First-principles data

As measured, FeF2 (TiO2 type, P42/mnm) has a formation enthalpy of -706 kJ/mol. PBE predicts that FeF2 (space group Cm) has a ΔH_f of -1.82 eV atom⁻¹.

r²SCAN predicts that As3Fe2Ge3 (space group C2) has a magnetization M of 0.00 μ_B/atom.